DFT results

* 2×1-reconstructed (100) face of silicon with one hydrogen atom chemisorbed on every dimer atom, band of the antisymmetric Mo-O stretch of O bonded to Mo (one mode per cell) at the reacting site after the step Si-H* + MoO2Cl2 → Si-MoO2Cl* + HCl, A_cell = 1.2 nm²: PBEsol (remark: another conformer than in r2SCAN+rVV10; the product may have lower forms) harmonic frequency 964 cm-1
* wurtzite GaN (P6_3mc), S_N-V_N complex, charge 0, Cs symmetry, local vibrational mode: the highest of 3, mainly a stretch of Ga-S, in a phonon gap: HSE06 at r²SCAN's lattice (remark: its lab check passed, but had no case like this; the structure may be metastable in r2SCAN) harmonic vibrational frequency 382 cm-1
* α-cristobalite SiO2(101) surface with 4.9 single silanol groups per nm², band of the bend of CH bonded to two C and Ru (the 2nd highest in wavenumber of 6 such; one mode per cell) at the reacting site before the step O-Ru(C5H5)(CO)2* + H2O → O-Ru(OH)(CO)2* + CpH (earlier: RuCpEt(CO)2 binds at O-H and loses Et as C2H6), A_cell = 1.6 nm²: r²SCAN+rVV10 (remark: such values missed their lab check in r2SCAN+rVV10) harmonic frequency 1278 cm-1, harmonic frequency with H replaced by D 1003 cm-1
* hydroxylated monoclinic HfO2(-111) with terminal and bridging OH densities of 2.3 and 2.3 nm⁻² respectively, band of the bend of OH bonded to three Hf (the higher in wavenumber of 2 such; one mode per cell) at the reacting site after the step O-H* + O-MoO2Cl* → (O)2MoO2* + HCl (earlier: MoO2Cl2 binds at O-H and loses Cl as HCl), A_cell = 1.3 nm²: rev-vdW-DF2 (remark: such values missed their lab check in r2SCAN+rVV10; other bonds also changed, which the equation doesn't show; the product may have lower forms) harmonic frequency 850 cm-1
* diamond-cubic Ge (Fd-3m), Al on Ge's site next to Sb on Ge's site, at the measured lattice, charge 0, C3v symmetry, local vibrational mode: the highest of 2, 2-fold degenerate: r2SCAN harmonic vibrational frequency 392 cm-1, vibrational wavenumber in the harmonic approximation using a cell with 64 sites and a single k point 397 cm-1
* clean Mo(110), band of the antisymmetric C-H stretch of CH3 bonded to C (4 modes per cell) at the reacting site after the step Ru(dmbd)(CO)3 → Ru(dmbd)(CO)2* + CO* (dmbd = 2,3-dimethylbutadiene), A_cell = 1.1 nm²: r²SCAN+rVV10 (remark: such values missed their lab check in r2SCAN+rVV10; the product may have lower forms) harmonic vibrational frequency (intensity-weighted average) 3061 cm-1, anharmonicity-corrected wavenumber (Morse model) 2933 cm-1, harmonic frequency with H replaced by D 2265 cm-1
* β-Si3N4(0001) with 6.0 NH2/nm² and 6.0 NH/nm², loss peak (mostly the rock of CH3 bonded to N) in the infrared difference spectrum (after less before, reacting groups only, field normal to the surface, 20 cm-1 line width) of the step N-Hf(NH2)(NEtMe)2* + NH3 → N-Hf(NH2)2(NEtMe)* + HNEtMe (earlier: Hf(NEtMe)4 binds at N-H and loses NEtMe as HNEtMe, then NH3 replaces the grafted group's NEtMe with NH2, releasing HNEtMe), A_cell = 1.5 nm²: r²SCAN+rVV10 (remark: such values missed their lab check in r2SCAN+rVV10; the product may have lower forms) harmonic frequency 1229 cm-1
* amorphous InGaZnO4 with 6.9 OH/nm², band of the O-H stretch of OH bonded to Ga and Zn (one mode per cell) at the reacting site after the step O-H* + O-AlCl2* → (O)2AlCl* + HCl (earlier: AlCl3 monomer binds at O-H and loses Cl as HCl), A_cell = 1.2 nm²: PBEsol (remark: such values missed their lab check in r2SCAN+rVV10; one small patch, and a learned potential made the glass; other bonds also changed, which the equation doesn't show; the product may have lower forms) harmonic frequency 3694 cm-1
* clean Ru(0001), band of the C-H stretch of CH bonded to two C and O (one mode per cell) at the reacting site after the step AlMe2(OiPr) → AlMe(OiPr)* + Me*, A_cell = 1.0 nm²: r²SCAN+rVV10 (remark: such values missed their lab check in r2SCAN+rVV10; the product may have lower forms) harmonic frequency 2875 cm-1, anharmonicity-corrected wavenumber (Morse model) 2724 cm-1, harmonic frequency with H replaced by D 2116 cm-1
* alpha-Al2O3 (R-3c), C on Al's site next to C on Al's site, charge +4, Ci symmetry, local vibrational mode: the 2nd highest of 6, shared by the defect's C and C: PBEsol at r²SCAN's lattice (remark: its lab check passed, but had no case like this) harmonic vibrational frequency 1479 cm-1